compound & space group & case & lab value & method & remark & ΔHf [eV atom⁻¹] \\
\hline
orthorhombic Pd2Sn & - & - & - & DFT (r2SCAN) & doubtful: it includes the strain energy of another functional's geometry & -0.52 \\
monoclinic Mo3SiGe5 & C2 & - & - & DFT-PBEsol & - & -0.26 \\
monoclinic CaAgO2 & C2/m & - & - & hybrid DFT (HSE06) & - & -1.53 \\
CoRuNi4Cu6 & Cm & - & - & hybrid DFT (HSE06) & doubtful: it includes the strain energy of another functional's geometry & 0.06 \\
Lu2SiGeO7 & Cm & - & - & DFT (LDA) & doubtful: it includes the strain energy of another functional's geometry & -3.17 \\
rhombohedral Bi2Se2Te & R3m & - & Bi2Se2Te (R-3m): formation enthalpy = -128 kJ/mol & rVV10 & - & -0.34 \\
Sn3Pb5S2Se4Te2 & I4/mmm & - & - & hybrid DFT (HSE06) & doubtful: it includes the strain energy of another functional's geometry & -0.44 \\
monoclinic Co2PdNi3 & C2/m & - & - & DFT (r2SCAN) & - & 0.05 \\
tetragonal La3ScCo4Ge2Si2 & I4mm & - & - & MACE-MPA-0 (machine-learned potential) & doubtful: it relaxed to a cell whose proportions differ from the given one's by over 8% & -0.65 \\
tetragonal MgLaPd2Al & P4/nmm & - & - & SevenNet-0 (machine-learned potential) & - & -0.81 \\
hexagonal RbNiBr3 & P6_3/mmc & - & - & DFT-PBEsol & not the ground state & -1.05 \\
HgB2C8N8 & P-3m1 & - & - & DFT (LDA) & - & 0.40 \\
monoclinic Be2Cd2Sn3PbAs8 & C2 & - & - & hybrid DFT (HSE06) & doubtful: it includes the strain energy of another functional's geometry & -0.17 \\
tetragonal Fr4OCl2 & I4/mmm & - & - & DFT-PBEsol & - & -1.45 \\
tetragonal MoFePtNi & I-4m2 & - & - & BEEF-vdW & doubtful: it includes the strain energy of another functional's geometry & -0.11 \\
monoclinic Nb10CuRh & C2/m & - & - & hybrid DFT (HSE06) & - & -0.08 \\
tetragonal CrFe2Ni5 & I4/mmm & - & - & TM & doubtful: it includes the strain energy of another functional's geometry & 0.05 \\
tetragonal CsPb2F5 & I4/mmm & - & - & DFT (r2SCAN) & - & -2.64 \\
orthorhombic Pd6AgZn2 & Fmmm & - & - & hybrid DFT (HSE06) & doubtful: it includes the strain energy of another functional's geometry & -0.39 \\
orthorhombic V2MoAl & Ama2 & - & - & PET-OMAD-S (machine-learned potential) & - & -0.20 \\
cubic Zr4AsN3 & Pm-3m & - & - & DFT-PBEsol & - & -1.23 \\
monoclinic AgSbO2 & P2_1/m & - & - & DFT-PBEsol & - & -0.87 \\
monoclinic PtSSe & Pm & - & - & TM & doubtful: it includes the strain energy of another functional's geometry & -0.37 \\
MoSeTe & P63mc & - & - & hybrid DFT (HSE06) & doubtful: it includes the strain energy of another functional's geometry & -0.52 \\
tetragonal Mg2Ni4C & I4_1/amd & - & - & MACE-MPA-0 (machine-learned potential) & - & -0.17 \\
monoclinic NbWTe4 & Cm & two-dimensional crystal, 1L & - & PET-MAD-S 1.6 (machine-learned potential) & doubtful: it includes the strain energy of another functional's geometry & -0.30 \\
PbGe3Sn8S8Te2Se2 & Cm & - & - & DFT-PBEsol & - & -0.35 \\
triclinic Bi2IBr5 & P1 & - & - & r2SCAN+D3(BJ) & - & -0.99 \\
TiS & I41md & - & TiS (P63/mmc): formation enthalpy = -65 kcal/mol (298 K) & WC & doubtful: it includes the strain energy of another functional's geometry & -1.70 \\
monoclinic Ag2HgGeS3Te & Cm & - & - & DFT (r2SCAN) & - & -0.25 \\
monoclinic Ga5N3As2 & C2 & - & - & WC & doubtful: it includes the strain energy of another functional's geometry & -0.24 \\
cubic Ba2DySbS6 & Fm-3m & - & - & MACE-MPA-0 (machine-learned potential) & - & -1.32 \\